First-principles data

According to DFT (r2SCAN), molybdenum substituted on a Ti site at the CSL interface between C54-type TiSi₂(001) and Si-terminated 3C-SiC(111) (one solute atom per 0.59 nm², matched at 3:7 surface cells, rotated by 10.7°, SiC strained by 1.6% and 1%, with a the shortest axis and c the longest) (remark: not checked against measurements; an idealized interface, with no sites tried inside the SiC) has an E_seg^FS, substitutional solute from bulk TiSi₂ to the TiSi₂ fracture surface (negative = bound) of 0.17 eV.